Computed values

| Compound | System | Theory | Length of its H-Ge bond to the surface (before the kick) [Å] | Bader charge of the kicked H (before the kick) [e] |
|---|---|---|---|---|
| slab of Si0.5Ge0.5(100)-(2×1) with one H at each end of every surface dimer | recoil ejection of H from the surface, kick 25° from the outward normal at a random open azimuth to the H atom, which has 1 H-Ge bond to the surface and is outermost, 1.22 nm² cell at 0 K | r2SCAN meta-GGA | 1.54 | -0.28 |